Calculated properties

* vacuum-separated HfO2 (211) slab containing 5 cation planes and constructed from the antipolar orthorhombic structure (space group Pbca), 4 O removed from each face of the 89 Å² slab cell with 2 F added for each one, indexed using cell edges of 10.0, 5.2 and 5.0 Å: one-shot HSE06 on r2SCAN+rVV10 orbitals and geometries (remark: not checked against measurements; the k-mesh can miss a band edge) VBM depth below the mean vacuum level of the two faces 9.06 eV, electron affinity averaged over both surfaces 2.94 eV, calculated band gap (counting any surface states) 6.1 eV
* amorphous In-Ga-Zn oxide (In:Ga:Zn = 3:1:1), nearest metal to an H on metal at an O vacancy holding one H (charge -1; with two electrons trapped on metals): LAK on r2SCAN geometries (remark: such values missed their lab check; a learned potential made the glass; most sites may ionize in a larger cell; some sites aren't minima in HSE06; some sites include a lasting rearrangement of the glass; most sites are probably less stable than at charge +1) mean absolute ⁶⁷Zn quadrupolar coupling constant C_Q over 14 sites where that atom is Zn 18.6 MHz, ⁶⁷Zn C_Q magnitude (min of 14 Zn sites) 6.1 MHz, maximum absolute nuclear quadrupole coupling constant C_Q of zinc-67 among 14 sites where that atom is zinc 28.0 MHz, 1σ spread in the magnitude of C_Q(⁶⁷Zn) across 14 Zn sites 6.2 MHz, magnitude of the ⁶⁷Zn quadrupole coupling constant C_Q (e²qQ/h), mean of 9 sites bonded to 3 O and 1 H 17.4 MHz, magnitude of the ⁶⁷Zn quadrupole coupling constant C_Q (e²qQ/h), mean of 4 sites bonded to 4 O and 1 H 23.9 MHz
* Ru substituting for Mo at the (112)[1-10] symmetric tilt grain boundary in C11b MoSi2, 1.22 solute atoms per nm²: RPBE (remark: not checked against measurements) segregation energy at the most favorable site relative to the corresponding bulk MoSi2 site, negative if segregating -0.31 eV
* reactant complex of the gas-phase ligand exchange Pt(CH3)2(cod) + AlI3 → Pt(CH3)(cod)I + Al(CH3)I2, singlet; cod: 1,5-cyclooctadiene: PW6B95-D3(BJ)//ωB97X-D3(BJ) (remark: not checked against measurements) H − H(separated reactants) at 298 K -103.8 kJ mol⁻¹
* reaction SiH3CH3* → CH3* + SiH3* on Si-terminated CoSi2(111) precovered with 3.4 acac per nm², 1.49 nm² cell, acac: acetylacetonate: optB88-vdW//rev-vdW-DF2 (remark: the same calculation in rev-vdW-DF2 missed its lab check on clean surfaces' barriers; the layer has a lower arrangement that the search missed; the surface itself rearranges; the layer rearranges into a higher form than its reference, and a lower one may exist; the barrier may be too low, as DFT didn't follow the whole path) ETS − E(gas-phase reactant) 1.95 eV
* product complex of the gas-phase ligand exchange MoO2(acac)2 + SiH(CH3)3 → MoH(O)2(acac) + Si(CH3)3(OC(CH3)(CHC(CH3)(O))), singlet; acac: acetylacetonate: ωB97X-D3(BJ) distance between the Si and O atoms that become bonded in the reaction 1.70 angstrom, Mayer bond order for the silicon–oxygen bond established in the course of the reaction 0.92
* IGZO (InGaZnO4) (#10), lithium-for-zinc substitution complexed with interstitial fluorine, Ga and Zn ordered in rows, charge +1, spin 3/2, about C1 symmetry, nucleus: F with 1 Li at 1.87 Å, 1 Ga at 1.92 Å and 1 Zn at 1.99 Å, part of the defect, 2.32 Å from the atom with the most spin: DFT-HSE06 Voronoi atomic spin population ρ 0.046 electrons, local s-channel spin population (PAW-sphere projection) 0.001 electrons, p-projected spin magnetization within the atom's PAW sphere 0.045 electrons
* Ru(acac)3* ⟶ Ru(CH3C(O)CHC(CH2)O)(acac)2* + H* over Ru(10-15) at a precoverage of 5.9 CO nm⁻², 1.69 nm² cell, acac: acetylacetonate: harmonic transition-state theory on RPBE//rev-vdW-DF2 (remark: any barrier to entering the layer is left out; may be too fast, as any rise to the separated fragments isn't counted) log₁₀ of the reaction probability per gas-surface collision at 300 °C, without blocking by the layer -32.1
* SiGe cluster model SiH(GeH3)(OH)-GeH3 at the first transition state of its NH3-facilitated Si–Ge hydrolysis in water, 3 further explicit waters, etchant at 1 mol/L, associative path; at this point: Si-O forms and H transfer: ωB97M-V/SMD//B3LYP-D4 bond order (Wiberg) of the Si–Ge linkage to the departing fragment 0.74, net atomic charge of the silicon centre from intrinsic atomic orbitals 0.93 e, IAO-derived partial atomic charge on the Ge being displaced 0.01 e, Wiberg bond order of the Si–O bond being formed 0.42
* a-GaZnO (Ga:Zn = 2:1), O atom (of a hydroxyl; neighbours Zn at 2.03 Å (which has 4 O), Ga at 2.09 Å (5 O), Zn at 2.09 Å (4 O); H at 0.973 Å; 0.97 Å from the defect) at interstitial H (charge +1; as a hydroxyl; nearest metals Ga at 2.3 Å, Zn at 2.5 Å, Zn at 2.5 Å, Ga at 2.9 Å and Ga at 3.1 Å): r2SCAN with a full core hole (remark: such values missed their lab check; a learned potential made the glass) O K-edge absorption onset shift relative to the same atom without the defect 1.66 eV, O K-edge XAS spectral centroid relative to that of the same atom in the absence of the defect 0.64 eV
* alpha-alumina (#167), iridium-for-aluminum substitution, charge -2, spin 1, about C3 symmetry, nucleus: Al with 6 O at 1.78 to 2.00 Å, 3.63 Å from the atom with the most spin, mean of 3 alike: PBEsol on HSE06 geometries (remark: this charge is never the stable one) ²⁷Al quadrupolar coupling constant -6.57 MHz, Voronoi atomic spin population ρ 0.003 electrons
* H2O2 on O-precovered Rh(111) (11.9 O/nm²), simulation cell of 1.01 nm² in the surface plane: r2SCAN+rVV10//rev-vdW-DF2 (remark: the same calculation in rev-vdW-DF2 missed its lab check on clean surfaces; the slab's lower magnetic state isn't used) adsorption energy ΔE_ads (exothermic negative) -0.90 eV